First-principles data

thermal AB-cycle ALD of TaSi2 (A = TaBr5, B = SiH2Cl2) on Si-terminated TaSi2(10-12), doses: 10 Pa for 2 s then 100 Pa for 10 s, with 5 s purges
functional: a mean-field microkinetic model on RPBE//rev-vdW-DF2 (worse than guessing on published processes)
remark: this model missed its lab check; some by-products' volatility is assumed; no growth of TaSi2; that may be false, as this functional puts deposition too far uphill
net Si growth per cycle (400 °C): 0.13 atoms/nm²
net Ta growth per cycle (400 °C): 0.067 atoms/nm²

zinc-blende SiGe, Co_i center, ordered-alloy cell, N↑ − N↓ equivalent to 2 μB with defect charge +1 and 3 μB with defect charge 0
functional: HISS
mass-weighted displacement ΔQ between the charge states (+1/0): 0.29 amu^½ Å
largest displacement of an atom between the charge states (+1/0): 0.01 Å

MgO, C_i center, charge q = 0, 2S = 2, n_def = 1×10²⁰ cm⁻³
functional: HSE06 (partly with r2SCAN force constants) + T-matrix and Boltzmann transport
remark: the same calculation in r2SCAN missed its lab check; leaves out scattering by the defect's spin or reorientation
lattice thermal conductivity at 200 K: 57.2 W/(m K)
lattice thermal conductivity at 400 K: 30.9 W/(m K)
lattice thermal conductivity at 600 K: 20.8 W/(m K)

orthorhombic Si2ON2 (#36), Sr_Si center
functional: r2SCAN with HSE06 band edges + a polaron self-interaction correction
zero phonon line (electron capture at charge -1): 3.09 eV
relaxation energy (electron capture at charge -1): 1.25 eV
mean phonon energy (electron capture at charge -1): 87 meV
classical barrier to nonradiative capture (electron capture at charge -1): 0.68 eV
emission width at 300 K (electron capture at charge -1): 0.80 eV

atomic Cl/Ir(111), clean surface, θ = 0.98 nm⁻²
functional: RPBE
shortest bond from adsorbate Cl to surface Ir: 2.53 Å

P-doped silica glass (PSG, atomic P/Si = 1/8, Si32P4O74 supercell), one Ar atom, most stable site in a single supercell, center 3.13 Å from the nearest unperturbed host atom, shortest guest–host distance d(Ar–O) = 3.17 Å
functional: r2SCAN+rVV10
remark: not checked against measurements; the glass is a bond-switching model
solution energy (from the free gas, negative if bound): -0.25 eV
zero-point correction to the solution energy: 0.01 eV

amorphous 3:1:1 indium-gallium-zinc oxide, In atom (bonded to 6 O; to 5 O without the defect; 3.04 Å from the defect) at interstitial H (charge -1; as H on metal; nearest metals In at 1.8 Å, Ga at 1.9 Å, In at 2.8 Å, In at 3.0 Å and In at 3.2 Å)
functional: LAK on r2SCAN geometries
remark: such values missed their lab check, which had only other elements; a learned potential made the glass; usually not the lowest form at this charge
quadrupole coupling C_Q of ¹¹⁵In: 218 MHz

surface reaction CH3OH(ads) + Br(ads) → CH3O(ads) + HBr(ads) on Mo(110) bearing 5.3 preadsorbed Br per nm², in-plane cell area 1.12 nm²
functional: optB88-vdW//rev-vdW-DF2
remark: the same calculation in rev-vdW-DF2 missed its lab check on clean surfaces' barriers
energy of the transition state less that on the clean surface, both relative to the gas: 0.75 eV

amorphous SiOₓ with x = 1.5 (modelled as Si44O66), reaction Si-Si + NH3 → Si-NH2 + H-Si of one molecule with one Si-Si bond, at one 2.42 Å bond picked for a low transition state, with the attacked Si bonded to 2 O and 2 Si, and the leaving Si to 2 O and 2 Si at angles of 101°, 105° and 125° to the bond
functional: PBE0-D3(BJ) on r2SCAN+rVV10 geometries
remark: the glass is a bond-switching model; the search may have missed a lower form
computed gap of the cell at Γ (at the transition state): 3.14 eV

amorphous SiO2 with 4.1 OH per nm², bis(acetylacetonato)dicarbonylruthenium adsorbed on a full inhibitor layer of bis(dimethylamino)dimethylsilane (bound by SiMe2(NMe2)2 + H* → SiC4H12N* + C2H7N; 2.1 per nm²), less one molecule per cell,, 1.45 nm² cell
functional: rev-vdW-DF2//r2SCAN+rVV10
remark: not checked against measurements; one patch of a glass that a learned potential made; the reference layer relaxed to a lower form; the slab has a lower form
molecular adsorption energy (negative if bound): -0.95 eV

Si, Ge_Si–N_i pair, charge 0, spin 1/2, about Cs symmetry, nucleus: Si with 1 N at 1.77 Å and 4 Si at 2.33 to 2.66 Å, 2.66 Å from the atom with the most spin
functional: hybrid DFT (HSE06)
net spin on the atom (in its Voronoi cell): 0.026 electrons
net s spin on the atom (in its PAW sphere): 0.002 electrons
net p spin on the atom (in its PAW sphere): -0.003 electrons
net d spin on the atom (in its PAW sphere): 0.007 electrons

F-adsorbed W(110) (θ = 10.6 F/nm², initially adsorbate-free surface), surface area of 0.85 nm² per cell
functional: r2SCAN+rVV10
mean Bader charge before the modification (surface W bonded to 1 F of the added atoms): -0.07 e
mean Bader charge after the modification (surface W bonded to 1 F of the added atoms): 0.29 e
mean length of the intact back bonds to W before the modification (surface W bonded to 1 F of the added atoms): 2.717 Å
mean length of the intact back bonds to W after the modification (surface W bonded to 1 F of the added atoms): 2.702 Å

H-decorated O vacancy near the interface of amorphous HfO2 on amorphous InGaZn4O7, 0.6 Å into the a-InGaZn4O7 from interface 1
functional: DFT (r2SCAN)
remark: one site in one model; shallow levels aren't counted; the passivant doesn't stay bonded at the defect; a nearby site is lower; a lower state of another sort isn't counted; includes a wider rearrangement of the stack; its depth differs with its charge
stable charge across the gap of amorphous InGaZn4O7: 3 e

tetragonal perovskite BaTiO3, Hf_Ti center, μ_i = μ_i(pure element) for every species
functional: hybrid DFT (HSE06)
remark: the perfect host is probably unstable at 0 K; a hybrid suits this metal reservoir poorly; not checked against measurements
formation energy with Fermi level in mid gap: -1.01 eV
most stable charge with Fermi level in mid gap: 0.00 e
formation energy with Fermi level at valence band top (charge 0): -1.01 eV

wet-etch step in which aqueous OH⁻ breaks the Ge-O bond of the SiGe oxide model Ge(OH)3-OSi(OH)3, plus 3 explicit H2O, etchant conc. 1 M, proceeding associatively
functional: r2SCAN-D4/SMD//B3LYP-D4
remark: this method missed its lab check
Gibbs energy of the reactant complex relative to the separated reactants (25 °C): -36.8 kJ/mol
Gibbs energy of the first transition state relative to the separated reactants (Ge-O forms and H transfer, 25 °C): -25.5 kJ/mol
Gibbs energy of the intermediate relative to the separated reactants (adduct, 25 °C): -41.5 kJ/mol
Gibbs energy of the second transition state relative to the separated reactants (Ge-O breaks, 25 °C): -13.7 kJ/mol
Gibbs energy of the product complex relative to the separated reactants (25 °C): -28.0 kJ/mol

cubic ZrN (#225), vacancy-assisted Co migration, occupying the Zr lattice site, associated with a missing Zr atom
functional: PBEsol on r2SCAN geometries
remark: not checked against measurements; activation energies built on it missed their lab check
migration barrier (in all three dimensions): 2.65 eV
top of the highest hop in which the guest moves (above the lowest guest-vacancy pair): 0.49 eV

RhF6/B2H6 thermal ALD process for Rh on Rh(111), doses: 10 Pa for 2 s then 100 Pa for 10 s, with 5 s purges
functional: a mean-field microkinetic model on rev-vdW-DF2 (worse than guessing on published processes)
remark: this model missed its lab check; saturation is unsure, as dense layers rebuild the surface; by-products leave only because the model's crowding weakens their binding; self-limited growth, with solid RhB favoured; the outcome rests on a by-product's vapour pressure, which is very unsure
net Rh growth per cycle (100 °C): 4.7 atoms/nm²

amorphous MoO3 with 4.1 OH per nm² (a model of molybdenum's native oxide), reaction MoCl5 → MoCl4* + Cl* at a full inhibitor layer of butanethiol (bound by BuSH + OH* → C4H9S* + H2O; 4.1 per nm²), less one molecule per cell,, 1.46 nm² cell, gas at 10 Pa
functional: transition-state theory on optB88-vdW//r2SCAN+rVV10
remark: not checked against measurements; a structure isn't fully relaxed; from a constrained structure, not a true saddle; may be too low, as electrons probably enter the slab's coarsely sampled conduction band; one patch of a glass that a learned potential made; with estimated vibrations
log10 of the rate constant of the reaction from the adsorbed state in s⁻¹ (400 °C): 7.5

Si-N bond breaking by H3PO4 (aqueous, SiO_xN_y cluster model Si(OSiH3)(NH2)2-NHSiH3), plus 3 explicit H2O, etchant conc. 1 M, proceeding associatively
functional: LC-ωPBE-D3(BJ)/SMD//B3LYP-D4
remark: this method missed its lab check
Gibbs energy of the third intermediate relative to the separated reactants (adduct, 25 °C): -51.7 kJ/mol
Gibbs energy of the fourth transition state relative to the separated reactants (H transfer, 25 °C): -25.1 kJ/mol
Gibbs energy of the fourth intermediate relative to the separated reactants (adduct, 25 °C): -69.8 kJ/mol
Gibbs energy of the fifth transition state relative to the separated reactants (Si-N breaks, 25 °C): -30.1 kJ/mol
Gibbs energy of the product complex relative to the separated reactants (25 °C): -37.2 kJ/mol

am-Al2O3 with a surface OH concentration of 7.2 per nm², N atom (in C10H31N5Ta; bonded to 2 C and Ta; one of 4 alike) of reacted Ta(NMe2)5 (turned into C10H31N5Ta (with H from the slab, on O)), θ = 0.45 nm⁻²
functional: HSE06 ΔSCF on r2SCAN+rVV10 geometries
remark: its lab check passed, but had no case like this; one small patch, and a learned potential made the glass; the surface is metastable, as it has a lower form; other products may be lower
core-level N 1s binding energy (from the vacuum level of the adsorbate-free surface, calibrated to one measured line): 402.95 eV

clean ruthenium (0001) surface, H2 adsorbed on a full inhibitor layer of ethanethiol (bound by EtSH → C2H5S* + ½ H2; 6.3 per nm²), 1.57 nm² surface unit cell, gas-phase pressure of 10 Pa
functional: transition-state theory on rev-vdW-DF2//r2SCAN+rVV10
remark: r2SCAN+rVV10 missed its lab check on layers' densities and losses
log10 of the equilibrium fractional coverage by the intact molecule, ignoring reactions (250 °C): -6.5

the reaction Ta(N(CH3)2)3(NH)* → Ta(N(CH3)2)3* + NH* on N-terminated ε-TaN(10-11)
functional: rev-vdW-DF2
remark: the saddle has no imaginary mode on a rigid slab
Ta-N distance in the transition state (breaking bond): 3.30 Å
net Bader charge on the adsorbate in the transition state: -0.70 e
zero-point correction to the forward barrier: -0.02 eV

Mn at the coincidence interface of Cu(111) with O-terminated α-quartz SiO2(0001), substituting on the most compressed Cu site, one solute atom per 0.66 nm², matched at 4:1 surface cells, rotated by 0°, SiO2 strained by 2.8% and 2.8%
functional: DFT (r2SCAN)
remark: not checked against measurements; an idealized interface, with no sites tried inside the SiO2
segregation energy from a substitutional site in bulk Cu (negative if bound): -0.04 eV

Br-adsorbed Ge(100) (θ = 3.1 Br/nm², clean starting surface: p(2×2), buckled dimers), removal of one surface atom as GeBr(g), surface area of 1.28 nm² per cell
functional: RPBE//r2SCAN+rVV10
remark: not checked against measurements; an upper bound
removal energy (at the easiest site found, with any ligands taken from the surface): 3.15 eV